When an O atom (bonded to W; accepting an H bond from O) of intact adsorbed WOCl4 on hydroxyl-terminated α-Al2O3(0001) at a bridging OH coverage of 15.3 nm⁻² (coverage 0.73 per nm²) is calculated with r2SCAN on r2SCAN+rVV10 geometries (remark: a bond of the surface opens), the ground-state partial charge on O from Bader analysis is -0.80 e. We ran r2SCAN on HSE06 geometries on a B atom occupying a Si lattice site next to a Mg atom occupying a Si lattice site in β-Si3N4 (charge -2, spin 1/2, about Cs symmetry, nucleus: Si with 4 N at 1.73 to 1.77 Å, 3.19 Å from the atom with the most spin, mean of 2 alike) and found that its net spin within the atom's Voronoi cell is 0.000 electrons. We ran optB88-vdW//rev-vdW-DF2 on the reaction NH* + O* → OH* + N* on Si-terminated CoSi2(111) precovered with 9.9 N per nm² (1.12 nm² cell) (remark: the same calculation in rev-vdW-DF2 missed its lab check on clean surfaces' barriers; the surface itself rearranges; the layer rearranges into a higher form than its reference, and a lower one may exist; the program warned about an electronic state; may include a further rebuilding of the surface) and found that its reverse activation barrier from the separately adsorbed products is 0.47 eV. When C at an interstitial site in 3R-InSe is calculated with HSE (remark: a lower state may be missing; this method missed its lab check on levels), the zero-phonon transition energy for hole capture by the q = -1 defect is 0.61 eV and the relaxation energy E_rel (hole capture, initial charge -1) is 0.30 eV.